Q: What does RPBE ΔSCF on r2SCAN+rVV10 geometries give for an O atom (in ClMoO2; bonded to Mo) of the adsorbed product of the step MoO2Cl2 → MoO2Cl* + Cl* on clean Ag(111) (coverage 0.87 per nm²) (remark: its lab check passed, but had no case like this; the product may have lower forms)?
A: The core-level O 1s binding energy (from the Fermi level, calibrated to one measured line) is 529.99 eV.

Q: What does r2SCAN ΔSCF on r2SCAN+rVV10 geometries give for an O atom (in CHO2; bonded to C, and to Ti of the surface; one of 2 alike) of reacted HCOOH (split into CHO2 (on Ti) and H (on O)) on bare rutile TiO2(110) (coverage 0.87 per nm²) (remark: other products may be lower)?
A: The core-level O 1s binding energy (from the vacuum level of the adsorbate-free surface, calibrated to one measured line) is 538.09 eV, the core-level O 1s binding-energy shift (relative to the substrate's own line) is 2.03 eV, the initial-state part of the O 1s shift (relative to the substrate's own line) is 0.66 eV and the final-state (screening) part of the O 1s shift (relative to the substrate's own line) is 1.37 eV.

Q: What does PBEsol ΔSCF on r2SCAN+rVV10 geometries give for a surface O atom (bonded to Hf, and to Si of the adsorbate; level with the adsorbate-free surface's top heavy atom) beside the adsorbed product of the step O-SiH2(NHtBu)* + H2O → O-SiH2(OH)* + tBuNH2 (earlier: SiH2(NHtBu)2 binds at O-H and loses NHtBu as tBuNH2) on hydroxylated (-111) face of monoclinic-phase HfO2 bearing 2.3 terminal and 2.3 bridging OH groups per square nanometer (coverage 0.76 per nm²) (remark: its lab check passed, but had no case like this; the product may have lower forms)?
A: The core-level O 1s binding energy (from the vacuum level of the adsorbate-free surface, calibrated to one measured line) is 535.46 eV and the core-level O 1s binding-energy shift (relative to the substrate's own line) is 0.11 eV.

Q: What does HSE06 ΔSCF on r2SCAN+rVV10 geometries give for an O atom (in C4H14N2OZr; bonded to H and Zr; accepting an H bond from O, donating an H bond to O) of the adsorbed product of the step O-Zr(NMe2)3* + H2O → O-Zr(NMe2)2(OH)* + HNMe2 (earlier: Zr(NMe2)4 binds at O-H and loses NMe2 as HNMe2) on amorphous Ta2O5 with 4.7 OH groups/nm² (coverage 0.79 per nm²) (remark: its lab check passed, but had no case like this; one small patch, and a learned potential made the glass; the surface is metastable, as it has a lower form; one NMe2 had taken a further hydrogen beforehand, which the equation doesn't show; the product may have lower forms)?
A: The core-level O 1s binding energy (from the vacuum level of the adsorbate-free surface, calibrated to one measured line) is 536.00 eV and the core-level O 1s binding-energy shift (relative to the substrate's own line) is 0.69 eV.

Q: What does PBEsol ΔSCF on r2SCAN+rVV10 geometries give for an O atom (in HO2; bonded to O, and to S of the surface) of reacted O3 (split into HO2 (with H from the slab, on S) and HOS (with SH from the slab, on Zn)) on zinc-blende ZnS(110) with one H2S per outermost Zn, two thirds intact and one third as SH + H (coverage 0.82 per nm²) (remark: its lab check passed, but had no case like this; the surface is metastable, as it has a lower form; other products may be lower; less sure, as electrons probably drifted into a level that the hole pulls down)?
A: The core-level O 1s binding energy (from the vacuum level of the adsorbate-free surface, calibrated to one measured line) is 539.36 eV.

Q: What does HSE06 ΔSCF on r2SCAN+rVV10 geometries give for a surface O atom (bonded to Al, and to Si of the adsorbate; 0.1 Å below the adsorbate-free surface's top heavy atom) beside the adsorbed product of the step O-H* + SiH(NMe2)3 → O-SiH(NMe2)2* + HNMe2 on α-Al2O3 with a hydroxylated (0001) facet carrying terminal OH at 5.1 nm⁻² and bridged OH at 5.1 nm⁻² (coverage 0.73 per nm²) (remark: its lab check passed, but had no case like this; the product may have lower forms)?
A: The core-level O 1s binding energy (from the vacuum level of the adsorbate-free surface, calibrated to one measured line) is 536.50 eV and the core-level O 1s binding-energy shift (relative to the substrate's own line) is 0.01 eV.

Task: estimate the PBEsol ΔSCF on r2SCAN+rVV10 geometries result for an O atom (bonded to C, and to Ge of the surface) of intact adsorbed EtCOOH on clean Ge(100)-p(2×2) surface with asymmetric dimers (coverage 0.78 per nm²) (remark: less sure, as electrons probably drifted into a level that the hole pulls down).
Answer: core-level O 1s binding energy (from the vacuum level of the adsorbate-free surface, calibrated to one measured line) 537.83 eV

Task: estimate the PBEsol ΔSCF on r2SCAN+rVV10 geometries result for a surface O atom (bonded to Si, and to Sb of the adsorbate; 0.3 Å below the adsorbate-free surface's top heavy atom) beside the adsorbed product of the step O-SbCl2* + Te(SiMe3)2 → O-SbCl(Te(SiMe3))* + SiMe3Cl (earlier: SbCl3 binds at O-H and loses Cl as HCl) on (101) surface of α-cristobalite SiO2 with a single-silanol density of 4.9 nm⁻² (coverage 0.61 per nm²) (remark: its lab check passed, but had no case like this; the product may have lower forms; less sure, as electrons probably drifted into a level that the hole pulls down).
Answer: core-level O 1s binding energy (from the vacuum level of the adsorbate-free surface, calibrated to one measured line) 536.71 eV and core-level O 1s binding-energy shift (relative to the substrate's own line) -1.23 eV

Q: What does RPBE ΔSCF on r2SCAN+rVV10 geometries give for an O atom (bonded to H and C) of intact adsorbed acetic acid on bare Pd(111) (coverage 0.95 per nm²)?
A: The core-level O 1s binding energy (from the Fermi level, calibrated to one measured line) is 532.92 eV.

Q: What does HSE06 ΔSCF on r2SCAN+rVV10 geometries give for a surface O atom (bonded to H and Al, and to Zr of the adsorbate; donating an H bond to O; level with the adsorbate-free surface's top heavy atom; one of 2 alike) beside intact adsorbed ZrCl4 on (10-10) surface of AlN with one OH group bound to each outermost aluminum atom and one hydrogen atom to each outermost nitrogen atom (coverage 1.08 per nm²) (remark: its lab check passed, but had no case like this; the surface is metastable, as it has a lower form)?
A: The core-level O 1s binding energy (from the vacuum level of the adsorbate-free surface, calibrated to one measured line) is 536.95 eV.

Task: estimate the PBEsol ΔSCF on r2SCAN+rVV10 geometries result for an O atom (in HO2; bonded to H and O; accepting an H bond from O, donating an H bond to N) of the adsorbed product of the step NH2* + H2O2 → OOH* + NH3 on a-Si2N2O terminated by NH2 (1.7 nm⁻²), OH (3.4 nm⁻²) and NH (3.4 nm⁻²) (coverage 0.85 per nm²) (remark: its lab check passed, but had no case like this; one small patch, and a learned potential made the glass; the surface is metastable, as it has a lower form; the product may have lower forms; less sure, as electrons probably drifted into a level that the hole pulls down).
Answer: core-level O 1s binding energy (from the vacuum level of the adsorbate-free surface, calibrated to one measured line) 538.58 eV and core-level O 1s binding-energy shift (relative to the substrate's own line) 2.24 eV

Q: What does HSE06 ΔSCF on r2SCAN+rVV10 geometries give for a surface O atom (bonded to H and Ga, and to In of the adsorbate; donating an H bond to O; 1.5 Å below the adsorbate-free surface's top heavy atom) beside intact adsorbed In(NMe2)3 on amorphous InGaZnO4 with 6.9 OH groups/nm² (coverage 0.86 per nm²) (remark: its lab check passed, but had no case like this; one small patch, and a learned potential made the glass; the surface is metastable, as it has a lower form)?
A: The core-level O 1s binding energy (from the vacuum level of the adsorbate-free surface, calibrated to one measured line) is 536.15 eV and the core-level O 1s binding-energy shift (relative to the substrate's own line) is 1.61 eV.

Q: What does r2SCAN ΔSCF on r2SCAN+rVV10 geometries give for a surface O atom (bonded to 3 W, and to Hf of the adsorbate; 0.1 Å above the adsorbate-free surface's top heavy atom; one of 2 alike) beside the adsorbed product of the step Hf(NMe2)4 → Hf(NMe2)3* + NMe2* on W(110), with half a layer of O in threefold hollows (2×1) (coverage 0.88 per nm²) (remark: its lab check passed, but had no case like this; the product may have lower forms)?
A: The core-level O 1s binding energy (from the Fermi level, calibrated to one measured line) is 531.09 eV.

Q: What does HSE06 ΔSCF on r2SCAN+rVV10 geometries give for a surface O atom (bonded to Zn, and to Ta of the adsorbate; 0.6 Å above the adsorbate-free surface's top heavy atom) beside the adsorbed product of the step O-H* + Ta(NMe2)5 → O-Ta(NMe2)4* + HNMe2 on hydroxylated wurtzite ZnO(0001), with 5.6 bridging OH per nm² (coverage 0.92 per nm²) (remark: its lab check passed, but had no case like this; the slab has an unscreened polarization field; the slab's own field lowers the top's lines by roughly 0.2 eV against the substrate's; the product may have lower forms)?
A: The core-level O 1s binding energy (from the vacuum level of the adsorbate-free surface, calibrated to one measured line) is 532.13 eV and the core-level O 1s binding-energy shift (relative to the substrate's own line) is -0.98 eV.

Task: estimate the RPBE ΔSCF on r2SCAN+rVV10 geometries result for a surface O atom (bonded to Ir, and to Al of the adsorbate; 0.9 Å above the adsorbate-free surface's top heavy atom) beside reacted AlH3(NMe3) (split into C3H11AlN (on Ir and O) and H (on Ir)) on Ir(111) slab with a p(2×2) array of O adatoms in threefold fcc positions (¼ monolayer) (coverage 0.98 per nm²) (remark: its lab check passed, but had no case like this; other products may be lower).
Answer: core-level O 1s binding energy (from the Fermi level, calibrated to one measured line) 528.60 eV

Task: estimate the PBEsol ΔSCF on r2SCAN+rVV10 geometries result for a surface O atom (bonded to H and Zr, and to Si of the adsorbate; 0.9 Å above the adsorbate-free surface's top heavy atom) beside intact adsorbed Si(nPr)Cl3 on monoclinic ZrO2(-111) hydroxylated to 4.5 bridged OH groups/nm² (coverage 0.75 per nm²) (remark: its lab check passed, but had no case like this; partly dissociated, with a bond stretched by over 18%; at best metastable, as a reacted form is lower; a bond of the surface opens).
Answer: core-level O 1s binding energy (from the vacuum level of the adsorbate-free surface, calibrated to one measured line) 537.20 eV and core-level O 1s binding-energy shift (relative to the substrate's own line) 2.37 eV